## BiHgSb (P2<sub>1</sub>/m, monoclinic)
r2SCAN+rVV10 results
formation energy: 0.10 eV per atom

## Ba3Sr3PuO8 (R-3m)
HSE06 results
calculated least direct gap: 3.31 eV